Simulation summary

BLYP run on Mn₃NbP₆Ti₂ (P-31m, #162) finished: mean density of states in a window of roughly ±0.4 eV centred on EF = 0.734 states/eV per atom, spin polarisation near the Fermi level = -19.27 %, highest spin moment of any atom = 2.366 μ_B
PBEsol run on ordered Ta₀.₅Nb₀.₅N (P-6m2, #187), neutral Ta vacancy defect, 36-atom supercell finished: mean density of states in a window of roughly ±0.4 eV centred on EF = 0.237 states/eV per atom